Simulation summary

At the transition-state theory on HSE06-D3(BJ)//r²SCAN+rVV10 level, the reaction WF6 → WF5* + F* (opening one of the surface's Si-O bonds) on methylated amorphous SiO2 (a model of SiOCH), with 2.8 Si-CH3 and 1.4 OH per nm² (1.45 nm² cell, gas at 10 Pa) (remark: r2SCAN+rVV10 missed its lab check on sticking probabilities; one patch of a glass that a learned potential made; the product can fall back, so it assumes a further step that takes 1 s; the slab may have a lower form; with estimated vibrations) shows a base-10 logarithm of the per-site net rate in s⁻¹ at 150 °C, assuming no competing reactions of -15.2, a base-10 logarithm of the per-site net rate in s⁻¹ at 250 °C, assuming no competing reactions of -14.9, a base-10 logarithm of the per-site net rate in s⁻¹ at 350 °C, assuming no competing reactions of -14.7 and a base-10 logarithm of the per-site net rate in s⁻¹ at 450 °C, assuming no competing reactions of -14.5.